{"compound": "trigonal Cs1 Te2 Ti1", "space_group": "P-3m1, trigonal", "method": "DFT-r2SCAN", "mass density [g/cm³]": 5.29, "energy above the convex hull of competing phases [meV atom⁻¹]": 108, "atomization energy per atom [eV/atom]": 3.48}
{"compound": "(310) tetragonal Co4 Si2 Y1 surface", "space_group": "P42/mnm, tetragonal", "method": "DFT-r2SCAN", "surface energy per unit area [J m⁻²]": 1.8}
{"compound": "rhombohedral Ge1 Sc2 Se5", "space_group": "R-3m, rhombohedral", "method": "r2SCAN+rVV10", "net spin moment [μ_B/atom]": 0.0}
{"compound": "trigonal bismuth(III) oxide", "space_group": "P3221, trigonal", "method": "DFT-r2SCAN", "theoretical E_gap [eV]": 3.0, "observed": "Bi2O3 (phase not stated): band gap 2.8 eV (300 K, direct)"}
{"compound": "orthorhombic Cu3 O5 W1", "space_group": "Pma2, orthorhombic", "method": "r2SCAN+U", "ΔH_f [eV/atom]": -1.3}
{"compound": "monoclinic O4 Tc1 Ti1", "space_group": "C2/m, monoclinic", "method": "r2SCAN+U", "mass density [g/cm³]": 5.43, "energy above the convex hull of competing phases [meV atom⁻¹]": 10}
{"compound": "(001) tetragonal Ca3 Mn8 Na1 Si8 surface", "space_group": "P4/mmm, tetragonal", "method": "DFT-PBEsol", "vacuum work function [eV]": 2.5}
{"compound": "TiW3Si2", "space_group": "P1", "method": "DFT-r2SCAN", "volume [Å3/atom]": 15}
{"compound": "orthorhombic O6 Si1 W2", "space_group": "Pnma, orthorhombic", "method": "DFT-r2SCAN", "mass density [g/cm³]": 8.10, "energy above the convex hull of competing phases [meV atom⁻¹]": 133, "atomization energy per atom [eV/atom]": 6.46}
{"compound": "(31-2) monoclinic Al8 Cr2 Mo1 surface", "space_group": "C2/m, monoclinic", "method": "DFT-r2SCAN", "vacuum work function [eV]": 4.4}
{"compound": "(031) orthorhombic Ge1 Mn1 O4 surface", "space_group": "Pmn21, orthorhombic", "method": "r2SCAN+U", "remark": "may be polar", "surface energy per unit area [J m⁻²]": 1.3}
{"compound": "Sc5Ge2", "space_group": "Ibam", "method": "DFT-r2SCAN", "remark": "the magnetic order is undecided", "net spin moment [μ_B/atom]": 0.0}